Computed values

Formula, System, Theory, Remark, Result
bare Ru(0001) surface, "band of the Mo-Cl stretch of Cl bonded to Mo and Ru (one mode per cell) at the reacting site after the step MoOCl4 → MoOCl3* + Cl*, computational cell 1.0 nm² in area", r²SCAN+rVV10, not checked against measurements; the product may have lower forms, IR intensity per cell from the dynamic dipole normal to the surface 1.8 km/mol
"Si(111)/SiO2 interface, model 2", "Si dangling bond (backed by three Si, a centre of the Pb family) near the interface, distance from interface 1 into the Si: 1.6 Å", HISS, one site in one model; shallow levels aren't counted, preferred charge state for a Fermi level at the Si valence-band edge 1 e; stable charge state at the Si CBM -1 e
gaseous W(O)H2, name: dihydridooxotungsten, PBE0-D3(BJ)//ωB97X-D3(BJ), not checked against measurements, IP_vert 9.60 eV; ionization energy (adiabatic) 8.40 eV; vertical electron affinity EA_v 1.17 eV
"gallium zinc oxide (amorphous, 1 Ga per 2 Zn)", "O atom (bonded to 4 Zn; 3.21 Å from the defect) at interstitial H (charge -1; as a hydroxyl; nearest metals Zn at 2.5 Å, Zn at 2.7 Å, Zn at 2.8 Å, Ga at 2.9 Å and Ga at 3.0 Å)", r2SCAN, "such values missed their lab check; a learned potential made the glass; it may ionize in a larger cell; metals trap two of the electrons, and in HSE06 such forms are almost never as stable as charge +1", C_Q (e²qQ/h) of ¹⁷O 2.95 MHz; quadrupolar asymmetry parameter η_Q 0.36
the gas-phase dissociative electron attachment e⁻ + IrMeF2 → IrMeF + F⁻, -, B2GP-PLYP-D3(BJ)//ωB97X-D3(BJ), not checked against measurements; a ground state's spin is unsure, thermodynamic energy threshold E_thr at 0 K 1.14 eV
H2O2 + Si(OH)(GeH3)2(SiH3) reaction yielding H2O + Si(OH)(GeH3)2(OSiH3) in water, "un-ionized molecules at 1 M in pure water, without explicit solvation", ωB97M-V/C-PCM//B3LYP-D4, checked against only a few measurements, Δ_rG(25 °C) -521.3 kJ/mol
zero-bias MIM junction of FE Hf0.5Zr0.5O2(001) (Pca2_1) with Mo(110) on both sides, "film: ordered alloy of 8 cation planes, electrodes: bcc Mo strained to the film, interfaces: abrupt, single domain, P reference: cubic fluorite, added N at top interface: 1/2 per outermost cation, P direction: toward top interface", TASK on r²SCAN+rVV10 geometries, not checked against measurements, normal component of the electric field within the film (negative if directed against the polarisation) -0.3 MV/cm
complex of VH(O)Cl2 with BH2Cl formed when VOCl3 and BH3 exchange ligands in the gas phase, singlet state, ωB97X-D3(BJ), -, scissile V–Cl bond distance 2.90 angstrom; V–Cl Mayer BO (bond cleaved in the reaction) 0.15; scissile B–H bond distance 1.29 angstrom; B–H Mayer BO (bond cleaved in the reaction) 0.59; d(V–H) for the bond formed by the reaction 1.79 angstrom; vanadium-hydrogen bond order from Mayer analysis for the bond that the reaction forms 0.36
gas-phase ion-pair formation e⁻ + Ti(NH2)(NMe2) → Ti(NMe2)⁺ + NH2⁻ + e⁻, -, CCSD(T)//ωB97X-D3(BJ), not checked against measurements; a structure keeps a stray imaginary mode, thermodynamic energy threshold E_thr at 0 K 9.44 eV
the reaction COH* → OH* + C* on Al-terminated θ-CuAl2(001), -, optB88-vdW//rev-vdW-DF2, the same calculation in rev-vdW-DF2 missed its lab check, reaction barrier measured from the adsorbed reactant 0.31 eV
dissociation of RuF5 into RuF4 and F in the gas phase, -, PBE0-D3(BJ)//ωB97X-D3(BJ), not checked against measurements, D_0 2.55 eV
a free-standing (111) film of 5 cation layers cut from monoclinic (P21/c) HfO2, "in-plane lattice relaxed, with areas as cut, bare", LDA on r²SCAN+rVV10 geometries, not checked against measurements, surface energy σ (mean of both faces) 1.54 J/m^2; relative energy ΔE referenced to monoclinic P21/c bulk 467.7 meV per cation; unsigned vacuum potential jump ΔV_vac between opposite faces 0.00 eV